DFT results

At the r²SCAN+rVV10 level, K$_7$Ti$_8$Te$_{16}$ (space group R$\bar{3}$m) shows a calculated density of 4.79 g/cc, an E$_{hull}$ (compound itself excluded from the hull) of 17 meV atom⁻¹, a cohesive energy of 3.78 eV/atom and a Fermi-level density of states of 0.24 per eV per atom.
At the DFT-r2SCAN level, Ta2MoN5 (space group Immm) shows a net magnetic moment μ of 0.00 μB/atom.
At the DFT-HSE06 level, Co2MnO5(OH) (space group Cm) shows a calculated band gap of 1.59 eV.
At the DFT-r2SCAN level, BaAl2TeO6 (space group P4mm) shows a calculated density of 6.03 g/cc, an E$_{hull}$ (compound itself excluded from the hull) of 188 meV atom⁻¹ and a cohesive energy of 5.37 eV/atom.